DFT results

Ge6SnSSe6 in R3m / PBEsol / VRH shear modulus G 29.99 GPa / Hill Young's modulus EH 74.65 GPa / elastic stiffness coefficient c11 112.5 GPa / elastic stiffness coefficient c12 24.62 GPa / elastic stiffness coefficient c13 31.66 GPa / elastic stiffness coefficient c33 56.57 GPa
rhombohedral Ga₃AuZr₂ in #166, +2.4% (11-20) biaxial strain / rSCAN / electronic density of states near the Fermi level (within about 0.2 eV) 0.515 states/eV per atom